Task: estimate the r²SCAN result for rhombohedral Bi2Ge3Te6 (space group R3m).
Answer: −ε1/ε2 at 1064 nm 0.00, reflectance at 1064 nm 62 % and absolute reflectance anisotropy between polarizations at 1064 nm 2 points